Calculated properties

1. orthorhombic Nb2SrKO6F (No. 71), at 300 K: DFT-r2SCAN median mean free path Λ of thermal energy carriers 5.6 nm, median speed of heat-carrying phonons 3.0 km s⁻¹, median phonon lifetime (heat-carrying modes) 2.4 ps
2. trigonal AlFeTeO6 (No. 163), at 600 K: r2SCAN+U median mean free path Λ of thermal energy carriers 18 nm, median speed of heat-carrying phonons 4.0 km s⁻¹, median phonon lifetime (heat-carrying modes) 4.0 ps
3. triclinic ZnAs2F12 (No. 2), at 300 K: r2SCAN+rVV10 median mean free path Λ of thermal energy carriers 10 nm, median speed of heat-carrying phonons 1.9 km s⁻¹, median phonon lifetime (heat-carrying modes) 4.8 ps
4. tetragonal V2Ni2SrO8 (No. 110), at 300 K: r2SCAN+U median mean free path Λ of thermal energy carriers 17 nm, median speed of heat-carrying phonons 2.6 km s⁻¹, median phonon lifetime (heat-carrying modes) 6.5 ps